crystal & symmetry & functional & formation energy [eV per atom] \\
\hline
PbTa2O6 & C2/c & HSE06 & -2.59 \\
barium neodymium zinc sulfide BaNd$_2$ZnS$_5$ & I4/mcm & r²SCAN & -2.10 \\
Sc-Co-In compound Sc$_3$Co$_2$In$_4$ & P$\bar{6}$ & r²SCAN & -0.40 \\
lanthanum lead oxide La$_2$PbO & R$\bar{3}$m & HSE06 & -1.69 \\
potassium sodium gallium arsenide K$_2$NaGaAs$_2$ & Ibam & r²SCAN+rVV10 & -0.65 \\
tantalum niobium molybdenum telluride Ta$_2$NbMoTe$_8$ & Imm2 & vdW-DF3-opt2 & -0.33 \\
barium tin oxide BaSn$_4$O$_9$ & P321 & HSE06 & -1.77 \\
Sc-Pd-Tl compound Sc$_2$Pd$_2$Tl & Cmmm & r²SCAN & -0.71 \\
lithium magnesium germanide LiMgGe & F$\bar{4}$3m & r²SCAN & -0.21 \\
Ag$_2$CdGeTe$_4$ & I$\bar{4}$ & r²SCAN+rVV10 & -0.17 \\
cadmium lead arsenide CdPb$_2$As$_2$ & R$\bar{3}$m & r²SCAN+rVV10 & -0.08 \\
magnesium mercury zinc sulfide MgHgZn$_2$S$_4$ & I$\bar{4}$ & HSE06 & -0.93 \\
Sc-Rh compound ScRh$_5$ & Cmmm & r²SCAN+rVV10 & -0.39 \\
layered perovskite Sr$_2$Nb$_2$O$_7$ & Cmc2$_1$ & HSE06 & -3.03 \\
La-Co-Ga compound LaCo$_2$Ga$_9$ & P6/mmm & r²SCAN & -0.31 \\
Na-Zn-In compound Na$_2$ZnIn$_3$ & R$\bar{3}$m & r²SCAN & -0.13 \\